First-principles data

Q: What does r2SCAN+U give for Sr3MnTiO7 [I4mm] (remark: without LO-TO splitting)?
A: The maximum zone-center phonon frequency (no LO-TO splitting) is 673 cm-1.